amorphous InGaZnO₄, O atom (bonded to 1 In, 1 Ga and 1 Zn at 1.83 to 2.06 Å), pristine, quenched model 6 by HSE06 on r2SCAN geometries (remark: such values missed their lab check; a learned potential made the glass; the sign means little, as η is near 1) => electric quadrupole coupling constant C_Q of the O-17 nucleus 5.78 MHz